First-principles data

1. Ga2AsSe (P4/mmm), (210) surface: r2SCAN specific surface energy 0.3 J/m^2